Within DD-RSH-CAM, Sc(Li) in ferroelectric lithium tantalate (remark: a further charge may be stable) is found to have a maximum stable charge state of 2 e and a lower end of the stable charge-state range of 0.00 e. Within r²SCAN + T-matrix and Boltzmann transport, Sn on C's site in 3C-SiC (space group F-43m) (charge +3, 3 unpaired electrons, no free-carrier scattering, 1e20 defects/cm³) (remark: this method missed its lab check on dopants that give free carriers; the defect's scattering is probably a little low; leaves out scattering by the defect's spin or reorientation; may not be converged in the phonon mesh) is found to have a phonon thermal conductivity at 200 K of 220 W/(m K), a phonon thermal conductivity at 400 K of 147 W/(m K) and a phonon thermal conductivity at 600 K of 112 W/(m K). Within HSE, Ti on Hf's site next to interstitial H in HfZrO4 (space group Pc) (polar orthorhombic phase, Hf and Zr in alternate (001) planes, charge -2, spin 1/2, about C1 symmetry, nucleus: O with 2 Zr at 2.10 to 2.22 Å, 1 Ti at 2.14 Å and 1 Hf at 2.25 Å, 2.14 Å from the atom with the most spin) is found to have a ¹⁷O A-tensor eigenvalue of smallest magnitude of 0.18 MHz, an intermediate-magnitude principal value of the ¹⁷O hyperfine tensor of 3.41 MHz, a principal component of A(¹⁷O) with the largest absolute value of 4.09 MHz and an A_iso^core(¹⁷O) of -0.50 MHz. Within r²SCAN+rVV10, the etch step (*Ge)GeF3 + HF(g) + NH3(g) → *GeH + GeF4(g) + NH3(g) (HF breaking the last Ge-Ge back bond, with NH3 as the proton's relay; once the site has reacted with 2 HF) on Ge(100)-(2×1), with one H on each dimer atom (1.28 nm² cell) is found to have a change in zero-point energy on co-adsorption of the two molecules before they react of 0.14 eV. the [Fe(C2H3N3)2(H2O)4]2+ cation in aqueous media (octahedral, quintet, ligand bound by 2 ring N, protonated at ring N ×2; ligand, in any protonation state: 1,2,4-triazole) was studied in B3LYP-D4/C-PCM with no outer waters, where its shortest bond length from Fe to the ligand's ring N equals 2.147 Å, its longest bond length from Fe to the ligand's ring N equals 2.152 Å, its d_min(Fe–OH2) equals 2.172 angstrom and its Fe–H2O bond length (max) equals 2.206 angstrom. The reaction Al(dmae)* + F* + Hdmae(g) → Al(dmae)2* + HF(g) (dmae = 2-dimethylaminoethoxide) at a top Al atom (originally bonded to 3 F and 3 O) on fluorinated α-Al2O3(0001), with 10.2 F per nm² (in a rebuilt form of the surface, 1.37 nm² cell) was studied in RPBE//r²SCAN+rVV10 (remark: not checked against measurements; the surface has many rebuilt forms, and lower ones may exist), where its reaction energy of ligand uptake equals 1.16 eV. Within HSE, O_i defect in amorphous In-Ga-Zn oxide, cation ratio In:Ga:Zn = 5:1:3 (relative to (1/2)O2 with EF at the CB minimum, site whose relaxed q = 0 state is a peroxy group, bonds in Å: first O to Zn 1.97 and In 2.35, second O to In 2.11 and 2.16) (remark: a learned potential made the glass; not checked against measurements, and a related check on crystals missed; one site in one model) is found to have an E^f (q = -2) of -0.19 eV. Within PBEsol on HSE06 geometries, interstitial H (charge +1; 0.1 Å into the amorphous SiO2 from the interface; nearest its centre are H at 0.0 Å, Si at 1.5 Å and O at 2.4 Å) in a stack of SiO2 film on the Si(110) substrate (remark: atoms' shifts narrowly missed their lab check; one small model of the interface; atoms move off their sites) is found to have a change in initial-state Si 2p binding energy caused by the defect at one atom 3.6 Å from its centre of 0.26 eV, a change in initial-state O 1s binding energy caused by the defect at one atom 3.8 Å from its centre of 0.40 eV and a change in initial-state Si 2p binding energy caused by the defect at one atom 3.8 Å from its centre of 0.54 eV. Within ωB97X-D3(BJ) (ωB97X-V for some structures), the gas-phase ligand exchange Ru(Me-amd)2(CO)2 + AlCl3 → Ru(Me-amd)Cl(CO)2 + Al(Me-amd)Cl2 (Me-amd: N,N'-dimethylacetamidinate) is found to have a reaction entropy ΔSr (298 K, 1 bar) of 21.1 J/(mol K) and a zero-point energy correction to the reaction enthalpy of 0.5 kJ mol⁻¹. Hf on Al's site next to interstitial H in wurtzite AlN (space group P63mc) (charge -1, spin 1/2, about C1 symmetry, nucleus: Hf with 1 H at 1.86 Å and 4 N at 2.03 to 2.15 Å, part of the defect and with the most spin) was studied in HSE (remark: hardly checked against measurements for such a metal; the orbital term is left out, and may be large; the isotropic part lacks core polarization), where its principal component of A(¹⁷⁷Hf) with the smallest absolute value equals 86.4 MHz, its hafnium-177 hyperfine interaction tensor eigenvalue with the middle absolute value equals 89.8 MHz and its hafnium-177 hyperfine interaction tensor eigenvalue farthest from zero equals 160 MHz. Al(Ge)-Al(Ge) in rutile germanium dioxide (space group P4_2/mnm) (global-minimum configuration found for each charge state) was studied in DD-r²SCAN (remark: not checked against measurements), where its Ω_rel at q = 0 equals 1.5 Å³. Within r²SCAN, a free-standing [110] nanowire (d = 0.99 nm) of Al1 Os1 (space group Pm-3m) (24 atoms/cell, cell formula Al12Os12, 300 K, I ∥ wire axis, site-projected within atomic spheres) (remark: partly reconstructed from the ideal cut; very sensitive to the Fermi level) is found to have a relative contribution of under-coordinated atoms to the ballistic conductance of 92.0 %. The reaction Si-CH3 + HBr → Si-Br + CH4 of one molecule with one Si-CH3 bond in porous organosilicate glass (SiCOH) with a CH3:Si ratio of 2:3 (Si27C18O45H54 model) (one representative site, d(Si–C) = 1.84 Å, attacked Si bound to 3 O + 1 C, leaving C to 3 H + 1 Si, ∠Si–C–X = 110°, 110°, 112°) was studied in rev-vdW-DF2 on r²SCAN+rVV10 geometries (remark: barely checked against measurements; the glass is a bond-switching model; probably about 0.2 eV too low, to judge by coupled cluster on molecules), where its TS energy (relative to the isolated molecule and bare glass) equals 1.60 eV and its barrier to reaction from the molecule's energetically most favourable state beside the bond equals 1.91 eV. Within ωB97M-V//ωB97X-D3(BJ), the gas-phase insertion TiI4 + GeH2 → Ti(GeH2I)I3 (remark: this method missed its lab check on transition metals' reaction enthalpies; a species has a lower, rearranged form) is found to have a heat of reaction ΔH at 298 K of -119.7 kJ mol⁻¹, a Gibbs free energy of reaction at 100 °C and 1 bar of -66.4 kJ mol⁻¹, a Gibbs free energy of reaction at 200 °C and 1 bar of -51.3 kJ mol⁻¹, a Gibbs free energy of reaction at 300 °C and 1 bar of -36.2 kJ mol⁻¹ and a Gibbs free energy of reaction at 400 °C and 1 bar of -21.1 kJ mol⁻¹. A struck N lattice atom in GaN (gallium nitride) (space group P6_3mc) (WZ, PKA coordinated by 4 Ga, 192 atoms, 0 K, [-0.79 -0.21 1 -0.34] recoil, 40° to a PKA→bonded neighbor vector, impact parameter b = 1.2 Å for Ga 1.5 Å downrange) was studied in r²SCAN molecular dynamics (remark: not checked against measurements), where its stored energy of the relaxed damage for a recoil energy of 42.8 eV equals 8.05 eV. Within r²SCAN on r²SCAN+rVV10 geometries, an O atom (in O2; bonded to O, and to As of the surface) of reacted O3 (split into O2 (on As and Ga) and O (on As and Ga)) on bare, unpassivated (110) In0.5Ga0.5As (0.69 nm⁻² coverage) (remark: the alloy is an ordered stand-in; other products may be lower) is found to have a ground-state QTAIM charge of O of -0.60 e. Within LAK ΔSCF on r²SCAN geometries, an In atom (with a share of the trapped electrons; neighbours O at 2.07, 2.22, 2.26 and 2.28 Å; nearest metal In at 2.83 Å; 1.9 Å from the defect) at an O vacancy holding one H (charge -1; as H on metal; the missing O was bonded to 3 In and 1 Zn; nearest metals In at 1.9 Å, Zn at 2.2 Å, In at 2.3 Å, In at 2.5 Å and Ga at 3.2 Å) in amorphous InGaZnO_x (In/Ga/Zn molar ratio 4/1/1) (remark: not checked against measurements; a learned potential made the glass; it may ionize in a larger cell; metals trap two of the electrons, and in HSE06 such forms are almost never as stable as charge +1; without the cell's charged background, about 0.2 eV higher per unit of positive charge) is found to have a XPS chemical shift ΔEb of the In 3d level relative to its mean in the defect-free film of -0.77 eV. He bound to the Al vacancy in Al1 C1 Ti2 (space group P6_3/mmc) (He with 3 Ti in its coordination shell, energy to create the vacancy included, uptake from He gas, Al removed to a pure Al reservoir) was studied in PBEsol on rescaled r²SCAN geometries (remark: not checked against measurements), where its energy of solution ΔE_sol (ZPE not included) equals 3.60 eV and its E_sol incl. r2SCAN ZPE equals 3.66 eV. Within r²SCAN+rVV10, the removal of one surface atom as SiBr4(g) on Br-covered buckled-dimer Si0.5Ge0.5(100)-p(2×2) (9.8 Br per nm², starting from the bare surface) (1.23 nm² surface cell) (remark: not checked against measurements; a rebuilt layer, which a real surface needn't reach; an upper bound; one random arrangement of the alloy) is found to have a removal energy at the easiest site found, with any ligands taken from the surface of 1.56 eV. Within r²SCAN+rVV10, the van der Waals bilayer of monolayer H-MoTe2 on polar monolayer CuBiP2S6 (√3×√3 on 1×1 cells, rotated by 30°, the polar layer strained to fit, the polar layer's dipole away from H-MoTe2, which lies on its side without the Cu) (remark: not checked against measurements) is found to have a valence band offset (H-MoTe2's edge minus the polar layer's) of 1.197 eV, a valence band edge of H-MoTe2 relative to the vacuum below the polar layer of -4.794 eV, a conduction band offset (H-MoTe2's edge minus the polar layer's) of 0.080 eV and a conduction band edge of H-MoTe2 relative to the vacuum below the polar layer of -3.608 eV. the reaction Rh(acac)(CO)2* → Rh(CO)2* + acac* on Rh(211) precovered with 1.7 acac per nm² (1.78 nm² cell, acac: acetylacetonate) was studied in optB88-vdW//rev-vdW-DF2 (remark: the same calculation in rev-vdW-DF2 missed its lab check on clean surfaces' barriers; any barrier to entering the layer is left out), where its transition-state energy relative to the gas-phase reactant equals -2.64 eV. Within r²SCAN, interstitial Pt in wurtzite BeO (space group P63mc) (in the lowest form on its migration path) (remark: a rival form or path lies close; not checked against measurements) is found to have an Ω_rel at q = 0 of 25.8 Å³. Interstitial Cl in Au (space group Fm-3m) (most stable site, Cl taken from Cl2 gas) was studied in r²SCAN+rVV10 on rescaled r²SCAN geometries (remark: not checked against measurements; the small cell strains the interstitial, raising its energy), where its energy of solution ΔE_sol (ZPE not included) equals 2.98 eV and its E_sol incl. r2SCAN ZPE equals 3.01 eV. A Ga atom (bonded to 4 O; 3.59 Å from the defect) at interstitial H (charge -1; as H on metal; nearest metals Ga at 1.6 Å, Ga at 2.3 Å, Ga at 2.6 Å, Ga at 3.0 Å and Ga at 3.2 Å) in a-GaZnO (Ga:Zn = 5:1) was studied in r²SCAN (remark: not checked against measurements; a learned potential made the glass; usually not the lowest form at this charge; without the cell's charged background, about 0.2 eV higher per unit of positive charge; with the core hole its sign may differ), where its Ga 1s binding energy shift in the initial-state approximation, relative to the Ga mean in the pristine film equals 0.13 eV and its Ga 1s BE shift (initial state only, same atom, defective minus pristine) equals -0.22 eV.